| formula | symmetry | system | theory | result |
|---|---|---|---|---|
| AgGaSSe | C2 | C2 order | AM05 | hole conductivity effective mass (directional harmonic mean) 0.219 mₑ |
| NaLaSn2O6 (sodium lanthanum tin oxide) | #123 | - | LAK | average electron effective mass 0.26 mₑ |